DFT results

We ran r2SCAN on HSE06 geometries on Mg on Si's site next to N on C's site in 4H-SiC (P63mc) (4H polytype, charge +1, spin 1, on the hexagonal site of C and the quasi-cubic site of Si, about Cs symmetry, nucleus: Si with 4 C at 1.87 to 1.90 Å, 1.87 Å from the atom with the most spin, mean of 2 alike) (remark: the isotropic part lacks core polarization) and found that its isotropic ²⁹Si hyperfine coupling a is 10.9 MHz and its axial ²⁹Si hyperfine coupling b (A∥ = a + 2b) is -0.67 MHz.